formula & symmetry & system & functional & remark & result \\
\hline
RbTmP4O12 & P21/c & Tm vacancy & r²SCAN with HSE06 band edges & further charges may be stable; 4f levels left out & trap level E$_{t}$ − E$_{v}$ (2−/3−) 3.87 eV; trap depth E$_{c}$ − E$_{t}$ (2−/3−) 3.70 eV \\
Ag$_{2}$BiSbSe$_{4}$ & Imma, No. 74 & tellurium substituting for antimony (Te$_\text{Sb}$) & r²SCAN with HSE06 band edges & further charges may be stable & trap level E$_{t}$ − E$_{v}$ (+/0) 0.41 eV; trap depth E$_{c}$ − E$_{t}$ (+/0) 0.25 eV \\